Simulation summary

We ran PBEsol+D3 on In₄AlGaP₂Bi₄ in C222, No. 21 (remark: doubtful: it includes the strain energy of another functional's geometry) and found that its mixing enthalpy with respect to I4̄m2 In₂GaPBi₂ and I4̄m2 In₂AlPBi₂ is 0.828 meV per atom.